Simulation summary

sulvanite-type Cu3Se4V, initial structure: P-43m; DFT (PBEsol); energy relative to the Imm2 structure -137.4 meV/atom